Crystal & Space group & Case & Method & Result & expt. \\
\hline
Mo1 Se2 & P6̄m2, hexagonal & - & r2SCAN+rVV10 & volume 23 Å3/atom & - \\
Ca1 Nb1 Pd6 & Fm3̄m, cubic & - & PBEsol & density 10.33 g/cm^3; energy above the lowest-energy combination of other phases 23 meV atom⁻¹; electronic DOS g(EF) 0.17 per eV per atom & - \\
Cd1 Ga1 Hg1 & I4mm, tetragonal & - & r2SCAN+rVV10, from the Fermi surface & ⟨ħω_p⟩ 7.95 eV & - \\
Ba1 Ca4 K1 Nb8 O24 Sr2 & Pmmm, orthorhombic & - & r2SCAN, for the best-conducting or the mean polarisation & Epl of the lowest plasmon mode (best-conducting or average polarization) 2.08 eV & - \\
Cd1 Mg1 S2 & P3m1, trigonal & temperature: 300 & r2SCAN+rVV10 & directionally averaged lattice thermal conductivity κl at room temperature for a monoisotopic composition (Peierls–Boltzmann equation, r2SCAN) 8.33 W/(m K); proportion of heat-carrying phonon scattering due to four-phonon interactions in an r2SCAN BTE calculation at room temperature 19.9 %; phonon mean free path at 50% cumulative lattice thermal conductivity at room temperature (BTE, r2SCAN) 31.7 nm & - \\
Fe1 O4 Sb1 & I4₁md, tetragonal & temperature: 300 & r2SCAN+U & relative weight of four-phonon processes in the scattering of heat-conducting phonons at room temperature (r2SCAN+U Boltzmann transport) 2.8 %; MFP above which phonons contribute half of κL at room temperature from the Boltzmann transport equation with r²SCAN+U 75.0 nm & - \\
Mg2VP3N8 & R3 & - & r2SCAN, quasi-harmonic to first order & r2SCAN-calculated average linear thermal expansivity at room temperature 2.0 ppm/°C; mean linear CTE (300–1000 K, r2SCAN) 3.6 ppm/°C; r2SCAN Grüneisen parameter γ at room temperature 0.47; isochoric temperature derivative of pressure at room temperature from r2SCAN 1.02 MPa/K & - \\
Bi5 O12 Sn2 & C2/m, monoclinic & - & r²SCAN & density 8.58 g/cm^3; energy above the lowest-energy combination of other phases 74 meV atom⁻¹; E_coh 4.12 eV atom⁻¹; electronic DOS g(EF) 0.10 per eV per atom & - \\
Ba2CaBi2 & Cmc21 & - & r2SCAN+rVV10 & computed smallest direct gap 1.21 eV & - \\
B2 Be1 O4 & R3̄, rhombohedral & temperature: 300, grain: 1000 & r²SCAN & r2SCAN-BTE phonon thermal conductivity at room temperature, maximised over all directions 129.29 W/(m K); directionally averaged lattice thermal conductivity κl at room temperature for a monoisotopic composition (Peierls–Boltzmann equation, r2SCAN) 98.86 W/(m K); proportion of heat-carrying phonon scattering due to four-phonon interactions in an r2SCAN BTE calculation at room temperature 1.9 %; phonon mean free path at 50% cumulative lattice thermal conductivity at room temperature (BTE, r2SCAN) 309.8 nm; a-axis lattice thermal conductivity at room temperature (r2SCAN, phonon BTE) 80.95 W/(m K); lattice thermal conductivity along the b axis at room temperature (BTE, r2SCAN) 80.95 W/(m K) & - \\
K2FeO4 & Pnma & - & HSE06 & formation energy from the elements -1.3 eV atom⁻¹ & formation enthalpy = -1027 kJ/mol \\
alpha-CoV₂O₆ & - & - & r2SCAN+U & computed E_gap 2.4 eV & - \\
P2 Sc1 Sn1 & R3̄m, rhombohedral & (101̄7) slab & r²SCAN & work function 4.6 eV & - \\
Au1 Cd2 Hg1 & I4/mmm, tetragonal & (100) slab & r²SCAN & work function 4.3 eV & - \\
Ba1 Ca1 Ir4 & F4̄3m, cubic & (331) slab & r²SCAN & E_surf 1.2 J/m^2 & - \\
Cu3 Ir13 Y8 & R3̄m, rhombohedral & - & r²SCAN & formation energy from the elements -0.8 eV atom⁻¹ & - \\